Computed values

Crystal  Space group  Case  Method  Remark  Result
Ra2SrPo3  P-3m1  (10-10) surface, 13.1 Å film  HSE06  doubtful: the cell's symmetry or starting geometry may have kept it from a lower structure  calculated electronic band gap 1.13 eV
Ga2Al4As5Sb  R3  B substituting for Ga (next to 4 As), 1 in 8  PBEsol  -  calculated max. energy gap near E$_{F}$ 0.585 eV; calculated HOMO-LUMO gap 0.585 eV
CoPO4  Pnma  Ir substituting for Co, 1 in 8  r²SCAN  not the ground state  net spin magnetisation per cell 28 Bohr magnetons; largest on-site spin moment 3.007 Bohr magnetons
NbCr  Pm$\bar{3}$m, No. 221  -  MACE-MPA-0 (machine-learned potential)  -  polycrystalline longitudinal elastic wave velocity v$_{l}$ 6.183 km/s; isotropic aggregate V$_{S}$ 2.461 km/s; Debye temperature from elastic constants 335.9 K
LaAs$_{5}$  P2$_{1}$/m, No. 11  -  r²SCAN  -  calculated HOMO-LUMO gap 0.058 eV
TaTi$_{5}$C$_{4}$Si$_{2}$  P$\bar{3}$m1, No. 164  neutral Ta vacancy defect, 48-atom supercell  optB88-vdW  -  D(E) averaged from about 0.4 eV below to about 0.4 eV above E$_{F}$ 0.315 states/eV per atom
Nb$_{4}$AuAlC$_{2}$  P$\bar{6}$m2, No. 187  -  PBEsol  -  calculated electronic band gap 0.00 eV
TaS$_{2}$H  R3m, No. 160  -  SCAN  -  hole conductivity effective mass (directional harmonic mean) 0.797 m_0